First-principles data

Hf3GeO8 in Pmm2, #25 by DFT-PBE → ρ 9.124 g/cc, mean distance to the closest neighbouring atom 1.959 angstrom, unit cell dimension a 3.525 angstrom, b-axis lattice constant 7.096 angstrom, unit cell dimension c 5.356 angstrom, mean bond length between the Ge site and its 4 nearest neighbours 1.903 angstrom